According to revPBE+D3(BJ), Cd2SnZnO4 (No. 6) (remark: doubtful: it includes the strain energy of another functional's geometry) has a heat of formation of -1.09 eV per atom.
According to DFT (LDA), GeSb2Se4 (R-3m) (remark: doubtful: it includes the strain energy of another functional's geometry) has a heat of formation of -0.05 eV per atom.
According to rev-vdW-DF2, GeSe2 (No. 164) has a heat of formation of -0.13 eV per atom. Measurements on GeSe2 (phase not stated) find a formation enthalpy of -90 kJ/mol (298 K).
At the DFT (LDA) level, ZrTaTi2Si4 (No. 47) shows a heat of formation of -0.53 eV per atom.